First-principles data

monoclinic BaSnS₂ (P2₁/c, monoclinic), under uniaxial strain of +1% in the [010] direction
functional: MACE-MPA-0 (machine-learned potential)
strain energy: 0.304 meV/atom
uniaxial normal stress (compression negative): 0.317 GPa

cubic Ba₂ZnTeO₆ (Fm-3m, cubic), (001) in-plane biaxial strain of +1%
functional: DFT (PBE)
strain energy: 0.902 meV/atom
⟨σ∥⟩ (tension positive): 0.994 GPa